Within DFT (r2SCAN), tetragonal intermetallic LaPd2ZnAl (No. 129) is found to have a crystallographic density Dx of 7.53 g cm⁻³, an energy relative to competing phases of 12 meV per atom, an atomization energy per atom of 4.23 eV atom⁻¹ and a N(EF) of 0.57 per eV per atom.

orthorhombic intermetallic NdTiBi3 (No. 57) was studied in r2SCAN+rVV10, where its crystallographic density Dx equals 9.74 g cm⁻³, its energy relative to competing phases equals -5 meV per atom and its N(EF) equals 0.43 per eV per atom.

orthorhombic LaO3 (No. 63) was studied in DFT (r2SCAN), where its crystallographic density Dx equals 5.76 g cm⁻³, its energy relative to competing phases equals 59 meV per atom and its atomization energy per atom equals 5.42 eV atom⁻¹.

Within r2SCAN+rVV10, BaPo (Fm-3m) is found to have a crystallographic density Dx of 6.30 g cm⁻³, an energy relative to competing phases of -278 meV per atom and an atomization energy per atom of 4.20 eV atom⁻¹. When BaPo (Fm-3m) is measured, the density is 6.3 g/cm³ (halite type).